[r2SCAN on HSE06 geometries] 4H-CSi, C antisite on the Si site complexed with F substituting for C, 4H polytype, charge 0, spin 1/2, on the hexagonal site of Si and the quasi-cubic site of C, about Cs symmetry, nucleus: Si with 4 C at 1.88 to 1.90 Å, 2.64 Å from the atom with the most spin, mean of 2 alike (remark: the isotropic part lacks core polarization): isotropic hyperfine constant a(²⁹Si) = -63.7 MHz, ²⁹Si dipolar hyperfine coupling T (A∥ = a_iso + 2T) = -3.51 MHz
[HSE] diamond cubic Si, Au at a substitutional site complexed with interstitial Na, charge +1, spin 1/2, about Cs symmetry, nucleus: Si with 4 Si at 2.33 to 2.36 Å, 2.33 Å from the atom with the most spin, mean of 2 alike (remark: the ground state is unsure; the isotropic part lacks core polarization): isotropic hyperfine constant a(²⁹Si) = -6.19 MHz, ²⁹Si dipolar hyperfine coupling T (A∥ = a_iso + 2T) = -4.17 MHz
[PBEsol on HSE06 geometries] ZrSiO4 [I41/amd], Al on Si's site next to N on O's site, charge +3, spin 1/2, about C1 symmetry, nucleus: Si with 4 O at 1.62 to 1.64 Å, 3.04 Å from the atom with the most spin (remark: the isotropic part lacks core polarization): isotropic hyperfine constant a(²⁹Si) = -0.07 MHz, ²⁹Si dipolar hyperfine coupling T (A∥ = a_iso + 2T) = -0.46 MHz
[PBEsol on HSE06 geometries] C [No. 227], B at a substitutional site complexed with Si at a substitutional site, charge 0, spin 1/2, about C3v symmetry, nucleus: Si with 3 C at 1.73 Å and 1 B at 1.83 Å, part of the defect, 1.83 Å from the atom with the most spin (remark: the isotropic part lacks core polarization): isotropic hyperfine constant a(²⁹Si) = -115 MHz, ²⁹Si dipolar hyperfine coupling T (A∥ = a_iso + 2T) = -40.9 MHz
[PBEsol on HSE06 geometries] quartz (O2Si) [No. 154], Al substituting for Si complexed with interstitial K, charge +1, spin 1/2, about C1 symmetry, nucleus: Si with 4 O at 1.59 to 1.67 Å, 1.67 Å from the atom with the most spin (remark: HSE06, which gave the structure, may spread the hole too far; the isotropic part lacks core polarization): isotropic hyperfine constant a(²⁹Si) = 17.7 MHz, ²⁹Si dipolar hyperfine coupling T (A∥ = a_iso + 2T) = -0.66 MHz
[DD-PBE0 on HSE06 geometries] zinc-blende Si0.5Ge0.5, Sn substituting for Ge complexed with a Si vacancy defect, an ordered alloy, charge +1, spin 1/2, about Cs symmetry, nucleus: Si with 4 Ge at 2.39 to 2.42 Å, 6.01 Å from the atom with the most spin, mean of 2 alike (remark: sensitive to the k-mesh; the isotropic part lacks core polarization): isotropic hyperfine constant a(²⁹Si) = -2.90 MHz, ²⁹Si dipolar hyperfine coupling T (A∥ = a_iso + 2T) = -3.04 MHz
[DD-PBE0 on HSE06 geometries] bixbyite In2O3 [Ia-3], Mg on In's site next to Si on In's site, charge +1, spin 1/2, on the In site with 6 O at a mean 2.18 Å and the In site with 6 O at a mean 2.19 Å, about C1 symmetry, nucleus: Si with 4 O at 1.66 to 1.70 Å, part of the defect, 2.81 Å from the atom with the most spin (remark: a lower, rearranged state exists; the isotropic part lacks core polarization): isotropic hyperfine constant a(²⁹Si) = 3.24 MHz, ²⁹Si dipolar hyperfine coupling T (A∥ = a_iso + 2T) = -0.41 MHz
[DD-PBE0 on HSE06 geometries] Si2N2O [Cmc21], F on O's site next to P on Si's site, charge -1, spin 1/2, about C1 symmetry, nucleus: Si with 1 O at 1.63 Å and 3 N at 1.70 to 1.73 Å, 4.7 Å from the atom with the most spin (remark: this charge is never the stable one; the isotropic part lacks core polarization): isotropic hyperfine constant a(²⁹Si) = -43.9 MHz, ²⁹Si dipolar hyperfine coupling T (A∥ = a_iso + 2T) = -2.29 MHz
[HSE] HfSiO4 [I41/amd], Mn on Hf's site, charge +1, spin 2, about Cs symmetry, nucleus: Si with 4 O at 1.59 to 1.64 Å, 2.64 Å from the atom with the most spin (remark: the ground state is unsure; the isotropic part lacks core polarization): isotropic hyperfine constant a(²⁹Si) = -4.30 MHz, ²⁹Si dipolar hyperfine coupling T (A∥ = a_iso + 2T) = -0.82 MHz
[HSE] HfO2 [Pca21], Si on Hf's site next to Y on Hf's site, charge 0, spin 1/2, about C1 symmetry, nucleus: Si with 4 O at 1.67 to 1.71 Å, part of the defect, 2.77 Å from the atom with the most spin (remark: a lower, rearranged state exists; the electron may be partly the host's own; the isotropic part lacks core polarization): isotropic hyperfine constant a(²⁹Si) = 2.17 MHz, ²⁹Si dipolar hyperfine coupling T (A∥ = a_iso + 2T) = -0.38 MHz
[DD-PBE0 on HSE06 geometries] zinc-blende AsGa, Ga antisite on the As site complexed with Si substituting for As, charge +1, spin 1, about Cs symmetry, nucleus: Si with 4 Ga at 2.36 to 2.45 Å, part of the defect, 4.05 Å from the atom with the most spin (remark: the ground state is unsure; the isotropic part lacks core polarization): isotropic hyperfine constant a(²⁹Si) = -0.21 MHz, ²⁹Si dipolar hyperfine coupling T (A∥ = a_iso + 2T) = 0.73 MHz
[PBEsol on HSE06 geometries] β-Si3N4 [P63/m], Sc on Si's site, charge 0, spin 1/2, about Cs symmetry, nucleus: Si with 4 N at 1.71 to 1.74 Å, 1.74 Å from the atom with the most spin, the higher in isotropic coupling's size of 2 such (remark: the isotropic part lacks core polarization): isotropic hyperfine constant a(²⁹Si) = 16.1 MHz, ²⁹Si dipolar hyperfine coupling T (A∥ = a_iso + 2T) = -0.18 MHz
[PBEsol on HSE06 geometries] A-La2O3, N substituting for O complexed with Si substituting for La, charge +1, spin 1/2, on the O site with 6 La at a mean 2.73 Å, about Cs symmetry, nucleus: Si with 4 O at 1.65 to 1.68 Å, part of the defect, 3.62 Å from the atom with the most spin (remark: this charge is never the stable one; the isotropic part lacks core polarization): isotropic hyperfine constant a(²⁹Si) = 1.04 MHz, ²⁹Si dipolar hyperfine coupling T (A∥ = a_iso + 2T) = -0.37 MHz
[HSE] monoclinic O2Zr [No. 14], Cl substituting for O complexed with Si substituting for Zr, charge 0, spin 1/2, on the O site with 3 Zr at a mean 2.09 Å, about C1 symmetry, nucleus: Si with 5 O at 1.72 to 1.86 Å and 1 Cl at 2.35 Å, part of the defect, 4.67 Å from the atom with the most spin (remark: this charge is never the stable one; the isotropic part lacks core polarization): isotropic hyperfine constant a(²⁹Si) = -0.16 MHz, ²⁹Si dipolar hyperfine coupling T (A∥ = a_iso + 2T) = -0.07 MHz